Calculated properties

Within r²SCAN+U ΔSCF, scaled to measurement, rhombohedral calcium carbodiimide in No. 166 is found to have an estimated lowest 4f→5d absorption energy of Ce³⁺ of 2.95 eV.
Within r²SCAN+rVV10, monoclinic Mo2Nb2O11 in No. 12 is found to have a net magnetic moment μ of 0.00 μB per atom.
Sr2Fe2O5 in Ima2 was studied in DFT-r2SCAN, where its D_calc equals 5.02 g/cm^3, its formation energy with respect to competing phases equals -7 meV/atom and its cohesive energy (E_coh) equals 5.40 eV atom⁻¹.
Within DFT-r2SCAN, cubic Co3Ga4Sc9 in No. 221 is found to have a formation energy from the elements of -0.41 eV atom⁻¹.
Within r²SCAN+rVV10, Cu19Sn20I in R-3m is found to have a formation energy from the elements of -0.01 eV atom⁻¹.
orthorhombic AuCK in No. 63 was studied in DFT-r2SCAN, where its density of states at the Fermi level equals 0.10 per eV per atom.
Within DFT-r2SCAN, Lu2InSi2 in P4/mbm is found to have a formation energy from the elements of -0.65 eV atom⁻¹.
Within DFT-r2SCAN, orthorhombic AlNaO4Zn2 in No. 31 is found to have a net magnetic moment μ of 0.00 μB per atom.
tetragonal As4CoO32Pr8V3 in No. 82 was studied in DFT-r2SCAN (remark: 4f levels left out), where its calculated energy band gap equals 1.15 eV.
Within HSE06+D3, monoclinic AlLuTe3 in No. 12 is found to have a formation energy from the elements of -0.95 eV atom⁻¹.
trigonal O2PbZn in No. 164 was studied in DFT-r2SCAN, where its shear elastic modulus equals 16 GPa and its E equals 41 GPa.
Cd2In2Se5 in P21 was studied in DFT-HSE06, where its calculated energy band gap equals 1.74 eV.